DFT results

| Formula | System | Theory | Remark | Minimum principal static relative permittivity | Principal static dielectric constant ε_2 (ε_1 ≤ ε_2 ≤ ε_3) | Largest principal static dielectric constant |
|---|---|---|---|---|---|---|
| (La, N) co-substituted perovskite SrZrO3 (1 La on Sr sites and 1 N on O sites per 8 formula units) | lowest arrangement found, stress-free, space group Pm, pseudocubic axes a ≤ b ≤ c, single domain at 0 K and fixed strain | DFT-PBEsol | the same calculation in r2SCAN+rVV10 missed its lab check; the cell is polar, so this may be a frozen ferroelectric's response | 36.8 | 39.6 | 42.3 |
| (Nb, Li)-codoped rock-salt MgO (1 Nb and 3 Li replacing Mg, 16 formula units) | lowest arrangement found, stress-free, space group Fmm2, pseudocubic axes a ≤ b ≤ c, single domain at 0 K and fixed strain | DFT-PBEsol | the same calculation in r2SCAN+rVV10 missed its lab check; r2SCAN+rVV10 misses the rise in permittivity seen in real (Be,Mg)O films | 13.7 | 13.9 | 14.7 |
| perovskite SrZrO3 with 4 Zr replaced by Sn in a supercell of 8 formula units | one quasi-random cell, stress-free, space group P-1, pseudocubic axes a ≤ b ≤ c, single domain at 0 K and fixed strain | r2SCAN+rVV10 with PBEsol's Born charges and ε∞ | this method missed its lab check | 20.3 | 23.2 | 23.6 |
| perovskite KNbO3 | (111) film at -2% biaxial strain, space group R3m, pseudocubic axes a ≤ b ≤ c, single domain at 0 K and fixed strain | DFT (LDA) | the same calculation in r2SCAN+rVV10 missed its lab check; the cell is polar, so this may be a frozen ferroelectric's response | 73.5 | 106 | 106 |
| periodic stack of TiO2 and SnO2 (101) layers sharing one rutile lattice | 1 and 3 cation planes in turn, stress-free, space group Pc, the ideal rutile cell's axes, single domain at 0 K and fixed strain | DFT-PBEsol | the same calculation in r2SCAN+rVV10 missed its lab check; undoped rutile TiO2 comes out much too soft | 15.1 | 22.3 | 29.2 |